1. OsAl (Pm-3m), migration of the P interstitial: r2SCAN+rVV10 + harmonic transition-state theory on rescaled r2SCAN geometries and vibrations (remark: not checked against measurements; most of the impurity would be trapped at vacancies, so a measured diffusivity would be lower) log10 diffusivity (m²/s, T = 100 °C) -13.3, log10 diffusivity (m²/s, T = 400 °C) -10.1, log10 diffusivity (m²/s, T = 800 °C) -8.6, apparent activation energy of the diffusion coefficient at 400 °C 0.54 eV, log10 of the diffusion pre-exponential factor D_0 (m²/s) at 400 °C -6.1
2. Ta2C (P-3m1), migration of the B interstitial, transport along [001], the axis of lowest mobility: PBEsol + harmonic transition-state theory on rescaled r2SCAN geometries and vibrations (remark: not checked against measurements; one saddle of the network is mostly a move of host atoms, with an assumed prefactor; a lower path may have been missed) log10 diffusivity (m²/s, T = 100 °C) -59.3, log10 diffusivity (m²/s, T = 400 °C) -35.5, log10 diffusivity (m²/s, T = 800 °C) -24.5, apparent activation energy of the diffusion coefficient at 400 °C 3.94 eV, log10 of the diffusion pre-exponential factor D_0 (m²/s) at 400 °C -6.0
3. Fe (Im-3m), B migration by the interstitial mechanism, ferromagnetic: RPBE + harmonic transition-state theory (remark: this method missed its lab check on diffusivities; most of the impurity would be trapped at vacancies, so a measured diffusivity would be lower) log10 diffusivity (m²/s, T = 100 °C) -15.7, log10 diffusivity (m²/s, T = 400 °C) -11.7, log10 diffusivity (m²/s, T = 800 °C) -9.8, apparent activation energy of the diffusion coefficient at 400 °C 0.67 eV, log10 of the diffusion pre-exponential factor D_0 (m²/s) at 400 °C -6.7
4. VSi2 (P6222), P migration by the interstitial mechanism, on the way P takes a site of Si and pushes that atom out, in the fastest direction, along [001]: r2SCAN + harmonic transition-state theory (remark: not checked against measurements; one saddle of the network is mostly a move of host atoms, with an assumed prefactor; a lower path may have been missed; most of the impurity would be trapped at vacancies, so a measured diffusivity would be lower) log10 diffusivity (m²/s, T = 100 °C) -25.7, log10 diffusivity (m²/s, T = 400 °C) -16.8, log10 diffusivity (m²/s, T = 800 °C) -12.8, apparent activation energy of the diffusion coefficient at 400 °C 1.46 eV, log10 of the diffusion pre-exponential factor D_0 (m²/s) at 400 °C -5.9
5. WC (P-6m2), migration of the Ar interstitial, Ar sits on an C site and kicks that C out at equilibrium, in the fastest direction, diffusion close to isotropic: r2SCAN+rVV10 + harmonic transition-state theory on rescaled r2SCAN geometries and vibrations (remark: not checked against measurements; the small cell strains the interstitial, raising its energy; the small cell strains the saddle, raising its energy; most of the impurity would be trapped at vacancies, so a measured diffusivity would be lower) log10 diffusivity (m²/s, T = 100 °C) -47.0, log10 diffusivity (m²/s, T = 400 °C) -29.1, log10 diffusivity (m²/s, T = 800 °C) -20.8, apparent activation energy of the diffusion coefficient at 400 °C 2.97 eV, log10 of the diffusion pre-exponential factor D_0 (m²/s) at 400 °C -6.9
6. HfN (Fm-3m), Cl migration by the interstitial mechanism, at rest Cl takes a site of N and pushes that atom out: r2SCAN + harmonic transition-state theory (remark: not checked against measurements; the small cell strains the interstitial, raising its energy; the small cell strains the saddle, raising its energy; most of the impurity would be trapped at vacancies, so a measured diffusivity would be lower) log10 diffusivity (m²/s, T = 100 °C) -34.5, log10 diffusivity (m²/s, T = 400 °C) -22.3, log10 diffusivity (m²/s, T = 800 °C) -16.7, apparent activation energy of the diffusion coefficient at 400 °C 2.03 eV, log10 of the diffusion pre-exponential factor D_0 (m²/s) at 400 °C -7.2
7. additional O atom in a-TaB2, mean across supercells, quantum tunneling not included: RPBE + harmonic transition-state theory on rescaled r2SCAN geometries and vibrations (remark: not checked against measurements; a saddle's energy may be too low, if the glass itself settled; a most stable site has a host atom moved to another place, and a lower one may have been missed; one hop may have a higher saddle; an unconverged hop may be higher; for H in metallic glasses such barriers are mostly above the measured ones; a learned potential made the glass; may be off by several orders of magnitude) log₁₀[D(25 °C)/(m²/s)] -54.9, log₁₀[D(100 °C)/(m²/s)] -45.2, log₁₀[D(400 °C)/(m²/s)] -28.1
8. Ru2Al3 (I4/mmm), C migration by the interstitial mechanism, in the slowest direction, within the (001) plane: PBEsol + harmonic transition-state theory on rescaled r2SCAN geometries and vibrations (remark: not checked against measurements) log10 diffusivity (m²/s, T = 100 °C) -32.5, log10 diffusivity (m²/s, T = 400 °C) -20.7, log10 diffusivity (m²/s, T = 800 °C) -15.2, apparent activation energy of the diffusion coefficient at 400 °C 1.96 eV, log10 of the diffusion pre-exponential factor D_0 (m²/s) at 400 °C -6.0
9. Ti (P6_3/mmc), migration of the Ar interstitial, along the fastest diffusion direction, in the (001) plane: PBEsol + harmonic transition-state theory on rescaled r2SCAN geometries and vibrations (remark: not checked against measurements; most of the impurity would be trapped at vacancies, so a measured diffusivity would be lower) log10 diffusivity (m²/s, T = 100 °C) -17.1, log10 diffusivity (m²/s, T = 400 °C) -12.0, log10 diffusivity (m²/s, T = 800 °C) -9.6, apparent activation energy of the diffusion coefficient at 400 °C 0.85 eV, log10 of the diffusion pre-exponential factor D_0 (m²/s) at 400 °C -5.6
10. Ti2N (P4_2/mnm), migration of the P interstitial, P on the N site with that atom kicked out in the ground state, along the fastest diffusion direction, [001]: r2SCAN + harmonic transition-state theory (remark: not checked against measurements; the lowest interstitial has a host atom off its site, which may take a high barrier to reach; in the undisturbed crystal it would dissolve less, bind to vacancies more strongly and perhaps move faster; one saddle of the network is mostly a move of host atoms, with an assumed prefactor; a lower path may have been missed; reaching this path from the most stable site may cost more) log10 diffusivity (m²/s, T = 100 °C) -17.3, log10 diffusivity (m²/s, T = 400 °C) -13.1, log10 diffusivity (m²/s, T = 800 °C) -11.1, apparent activation energy of the diffusion coefficient at 400 °C 0.70 eV, log10 of the diffusion pre-exponential factor D_0 (m²/s) at 400 °C -7.8
11. additional O atom in a-TiB2, mean across supercells, quantum tunneling not included: RPBE + harmonic transition-state theory on rescaled r2SCAN geometries and vibrations (remark: not checked against measurements; the glass itself settled at a site, which makes this unsure; the glass itself settled at a saddle, which makes this unsure; a most stable site has a host atom moved to another place, and a lower one may have been missed; an unconverged hop may be higher; a lower path may have been missed; for H in metallic glasses such barriers are mostly above the measured ones; a learned potential made the glass; may be off by several orders of magnitude) log₁₀[D(25 °C)/(m²/s)] -63.1, log₁₀[D(100 °C)/(m²/s)] -51.7, log₁₀[D(400 °C)/(m²/s)] -31.6
12. NiAl (Pm-3m), He migration by the interstitial mechanism: r2SCAN+rVV10 + harmonic transition-state theory on rescaled r2SCAN geometries and vibrations (remark: not checked against measurements; rough, as the barrier is comparable to kT; most of the impurity would be trapped at vacancies, so a measured diffusivity would be lower) log10 diffusivity (m²/s, T = 100 °C) -7.3, log10 diffusivity (m²/s, T = 400 °C) -7.1, log10 diffusivity (m²/s, T = 800 °C) -7.0, apparent activation energy of the diffusion coefficient at 400 °C 0.04 eV, log10 of the diffusion pre-exponential factor D_0 (m²/s) at 400 °C -6.8